Simulation summary

r2SCAN+rVV10//rev-vdW-DF2 predicts that CH3CH2OH adsorbed on Ir(111) precovered with 1.9 hfac per nm² (1.61 nm² cell, hfac: hexafluoroacetylacetonate) (remark: the same calculation in rev-vdW-DF2 missed its lab check on clean surfaces; the clean surface's cell may differ in width) has a change in adsorption energy from the clean surface (positive if weaker) of -0.44 eV.
r2SCAN gives a lattice B atom given an initial recoil energy in BN (hexagonal BN structure, bonded to 3 N, 192-atom cell at 0 K, at r2SCAN+rVV10's lattice, kicked about 3° off [0001], 88° from pointing at a bonded neighbour, on a line that passes 0.2 Å from the N atom 3.2 Å ahead, one trajectory after a recoil of 39.1 eV) (remark: not checked against measurements) an energy stored in the relaxed damage of 9.33 eV.